With PBEsol ΔSCF on r²SCAN+rVV10 geometries, we obtain for a surface Ni atom (bonded to H, 6 Al and 4 Ni; 0.1 Å below the adsorbate-free surface's top heavy atom) beside reacted GeH4 (split into GeH3 (on Ni) and H (on Ni)) on bare NiAl(110) (coverage 1.08 per nm²) (remark: its lab check passed, but had no case like this; other products may be lower) a BE(Ni 2p3/2) relative to the Fermi edge with single-line experimental calibration of 852.72 eV and a binding energy offset of the nickel 2p3/2 photoemission peak from the substrate's own peak of -0.15 eV.